In experiments on Ni2P2O7 (β, C2/m), the density is 4.1698 g/cm³ (single crystal, 853 K, X-ray density, high-temperature Weissenberg X-ray). Calculations on Ni2P2O7 in P-31m, No. 162 with r2SCAN+rVV10 yield a density ρ of 3.81 g/cm3 and a cohesive energy of the solid of 5.35 eV per atom.
Calculations on BiBeCl5 in Cmcm, No. 63 with r2SCAN+rVV10 yield a density ρ of 3.47 g/cm3, an E_hull (compound itself excluded from the hull) of 70 meV atom⁻¹ and a cohesive energy of the solid of 3.21 eV per atom.
With r2SCAN+D4, we obtain for As2S3IBr2 in P1, No. 1 a density ρ of 3.70 g/cm3.
Experiment gives PdCl2 (phase not stated) a cohesive energy of 2.83 eV per atom (heats of formation). Experiment gives PdCl2 (rhombic, Pnnm) a density of 4 g/cm³. With r2SCAN+rVV10, we obtain for γ-PdCl2 in P21/c, No. 14 a density ρ of 4.53 g/cm3 and a cohesive energy of the solid of 3.07 eV per atom.
With r²SCAN, we obtain for BaCo2In9 in P6/mmm, No. 191 a density ρ of 7.59 g/cm3, an E_hull (compound itself excluded from the hull) of 15 meV atom⁻¹, a cohesive energy of the solid of 2.96 eV per atom and a D(E_F) of 0.18 per eV per atom.
In experiments on PbPdF4 (I4/mcm), the density is 6.92 g/cm³ (KBrF4 type, X-ray). With GGA-PBE, we obtain for PbPdF4 in I4/mcm, No. 140 a density ρ of 6.59 g/cm3, an E_hull (compound itself excluded from the hull) of -21 meV atom⁻¹ and a cohesive energy of the solid of 3.68 eV per atom.
With r2SCAN+rVV10, we obtain for PrThSbTe in F-43m (no spin) a density ρ of 8.96 g/cm3 and a D(E_F) of 0.983 per eV per atom.
With r²SCAN, we obtain for NaFeAs in P4/nmm, No. 129 a density ρ of 4.51 g/cm3 and a cohesive energy of the solid of 3.28 eV per atom.